First-principles data

Pd2CuZn8 [P-1] / r2SCAN / shortest Zn–Zn bond length: 2.59 angstrom / minimum Cu–Zn interatomic distance: 2.62 angstrom / minimum Pd–Zn interatomic distance: 2.64 angstrom
AgSe4 [P21/c] / r2SCAN+rVV10 / shortest Se–Se bond length: 2.23 angstrom / minimum Ag–Se interatomic distance: 2.63 angstrom
PaO2Cl [Cmcm] / r2SCAN+rVV10 / minimum Pa–O interatomic distance: 2.08 angstrom / minimum Pa–Cl interatomic distance: 2.83 angstrom
Ba9Nb10O30 [P-1] / r2SCAN / minimum Nb–O interatomic distance: 2.01 angstrom / minimum Ba–O interatomic distance: 2.84 angstrom